formula & space group & system & theory & remark & result \\
\hline
Al$_{7}$BN$_{8}$ & #8 & hydrogen dopant on a nitrogen site (HN), ordered alloy, substitution at a 2a site surrounded by 1 boron and 3 aluminum atoms, on average 1.83 Å away & r2SCAN with HSE06 band edges & - & highest stable defect charge state 2 e \\
free-standing (001) slab of polar orthorhombic (Pca21) Hf$_{0.5}$Zr$_{0.5}$O$_{2}$ with 6 cation layers & - & polar axis c, Hf and Zr in alternate planes, with 1 × (O²⁻ added on the positive face and O²⁻ taken off on the negative face) per 26 Å² cell, faces named by its polarization as cut & one-shot HSE06 on r2SCAN+rVV10 orbitals and geometries & not checked against measurements; the film left that phase as it relaxed, and what it became depends on the search; rough, as the bare film leaves this phase & ΔE per added surface charge pair vs. the bare slab (ΔE < 0 is favorable) -0.354 eV \\
ZrO$_{2}$ (polar orthorhombic, No. 29) doped with Al on 6.25% of cation sites and F on 3.12% of anion sites & - & at zero stress, single quasirandom Zr$_{30}$Al$_{2}$O$_{62}$F$_{2}$ supercell without domain walls, tensor axes: 1 long axis, 3 along P (P = 0 in fluorite) & PBEsol & not checked against measurements & piezoelectric strain constant d$_{33}$ -2.8 pm/V; piezoelectric strain constant d$_{31}$ -5.1 pm/V; piezoelectric strain constant d$_{32}$ -2.0 pm/V; piezoelectric strain constant d$_{15}$ -13.4 pm/V; piezoelectric strain constant d$_{24}$ 11.4 pm/V; thin-film piezoelectric coefficient d33,f along c, substrate-clamped -4.80 pm/V \\
surface reaction CH$_{2}$OH_ads → CH$_{2}$_ads + OH_ads over Ru(0001) & - & - & rev-vdW-DF2 & this method missed its lab check & intrinsic activation energy of the surface step, from the adsorbed reactant 0.54 eV \\
Hf in place of one Al atom 2.4 Å below the Al(111) surface & - & - & r2SCAN+rVV10 on rescaled rev-vdW-DF2 geometries & the same calculation in rev-vdW-DF2 missed its lab check on pure metals & E$_{f}$(Hf_Al) with respect to solid Hf and Al -0.93 eV; ΔE$_{seg}$ (this site minus the equivalent site at 4.7 Å depth) 0.22 eV \\
wurtzite beryllium monoxide & #186 & titanium dopant on a beryllium site (TiBe) & DD-RSH-CAM & - & d$_{NN}$(Ti–O) at q = -1 1.97 Å; off-centre displacement of the Ti atom at charge -1 0.17 Å; d$_{NN}$(Ti–O) at q = -4 1.92 Å; off-centre displacement of the Ti atom at charge -4 0.48 Å \\
amorphous ternary oxide containing indium and zinc in a mole ratio of 1 to 1 & - & O atom (of a hydroxyl; neighbours Zn at 1.97 Å (which has 4 O), Zn at 2.06 Å (4 O), Zn at 2.46 Å (5 O); H at 1.024 Å; 1.02 Å from the defect) at interstitial H (charge +1; as a hydroxyl; nearest metals Zn at 2.2 Å, Zn at 2.3 Å, In at 2.4 Å, Zn at 2.8 Å and In at 2.9 Å) & r2SCAN & not checked against measurements; a learned potential made the glass; without the cell's charged background, about 0.2 eV higher per unit of positive charge; with the core hole its sign may differ & ΔE$_{B}$(O 1s, initial state) with respect to the pristine-film O average 0.15 eV; initial-state ΔBE(O 1s) vs. the same atom without the defect 0.51 eV \\
w-aluminium nitride & - & vacancy–vacancy complex (VN–VAl), charge 0, atom: N with 3 Al at 1.78 to 1.80 Å, 2.1 Å from the defect & r2SCAN & - & ground-state partial charge on nitrogen from Bader analysis -2.32 e; shift in the QTAIM atomic charge of N from its value in the defect-free crystal 0.08 e \\